[r2SCAN ΔSCF on r2SCAN+rVV10 geometries] bare (111)-oriented rhodium surface, surface Rh atom (bonded to 9 Rh, and to N of the adsorbate; 0.1 Å above the adsorbate-free surface's top heavy atom; one of 3 alike) beside reacted NF3 (split into N (on Rh) and 3 × F (on Rh)), 1.01 nm⁻² coverage (remark: its lab check passed, but had no case like this; other products may be lower): binding energy of the Rh 3d5/2 photoemission line (zero at the Fermi level, calibrated using one measured line) = 307.28 eV, rhodium 3d5/2 core-electron binding energy shift (ΔCEBE) from the same level in the substrate = 0.06 eV, Rh 3d5/2 initial-state shift vs. the substrate line = -0.11 eV, core-hole screening contribution to the Rh 3d5/2 BE shift relative to the substrate signal = 0.17 eV